We ran r2SCAN on the (001) facet of tetragonal TiTa2O6 [P42/mnm, No. 136] (4.4 Å slab) and found that its E_vac − E_CBM is 3.24 eV. When Cu substituting for vanadium in normal spinel V2ZnO4 (1/8 substitution) is calculated with PBEsol (remark: not the ground state), the electronic density of states near the Fermi level (within about 0.4 eV) is 0.601 states/eV per atom, the spin polarization near EF is 82.14 %, the net μ_spin per cell is 11.98 μB and the maximum local spin moment is 1.511 μB. When the (10-10) facet of hexagonal Zn3Ni2IrZr3 [P-62m, No. 189] (18.3 Å slab) is calculated with PBEsol, the electronic density of states near the Fermi level (within about 0.2 eV) is 0.789 states/eV per atom. We ran r2SCAN on Br substituting for S in 3R β-CuCNS [R3m, No. 160] (1/8 substitution) and found that its substitutional energy is 3.36 eV. When NiCo2S4 [I41/amd] is calculated with r2SCAN, the electronic density of states near the Fermi level (within about 0.4 eV) is 0.543 states/eV per atom. When Bi substituting for Te (next to 4 Ag and 2 Sb) in monoclinic Ag3SbTe4 [C2/m, No. 12] (1/12 substitution) is calculated with r2SCAN, the lattice parameter a is 11.78 Å, the b is 8.447 Å, the lattice parameter c is 4.350 Å, the average bond length at the dopant site (6 nearest neighbors) is 3.042 Å and the lattice volume change on a per-atom basis is 0.512 %. We ran r2SCAN+rVV10 on orthorhombic PtCa2O4 [Pbam, No. 55] (remark: doubtful) and found that its mh* (harmonic average over directions) is 2.056 mₑ. We ran PBEsol on the (100) facet of tetragonal Mn2HfP2 [I4/mmm, No. 139] (7.6 Å slab) and found that its total magnetic moment per atom is 0.34 Bohr magnetons per atom. When tetragonal Na2FrSbS4 [I-42m, No. 121] is calculated with HISS, the calculated bandgap energy is 4.00 eV. When the (010) facet of monoclinic AuScBaSe3 [P21/m, No. 11] (6.1 Å slab) is calculated with HSE06, the calculated min. direct gap is 1.839 eV. When the (010) surface of BaYNO [Pca21] (8.4 Å film) is calculated with r2SCAN+rVV10, the E_vac − E_VBM is 2.08 eV. When the (11-20) facet of rhombohedral KTaO3 (KTO) [R-3, No. 148] (10.9 Å slab) is calculated with HSE06, the surface energy per unit area is 0.51 J m-2. We ran PBEsol on Na substituting for Y (site 1 of 2) in cubic Y2O3 [Ia-3] (1 in 16) and found that its substitutional energy is 9.23 eV. We ran HSE06 on a neutral Ge vacancy in cubic IrGe2 [Fm-3m, No. 225] (24 atoms per supercell) and found that its electronic density of states near the Fermi level (within about 0.4 eV) is 0.409 states/eV per atom. When the (001) surface of Sc2Pd2Ga [Immm] (11.5 Å film) is calculated with HISS, the electronic density of states near the Fermi level (within about 0.2 eV) is 0.444 states/eV per atom. We ran LDA on the (100) surface of AgZnVO4 [I-4] (12.6 Å film) and found that its E_vac − E_CBM is 5.16 eV.